[DFT (PBEsol)] O at the Σ5 (210)[001] symmetric tilt grain boundary in fcc Au, one solute atom per 0.76 nm² (remark: the same calculation in r2SCAN missed its lab check): segregation energy from interstitial solution in bulk gold to the energetically most favourable site (negative if bound) = -0.71 eV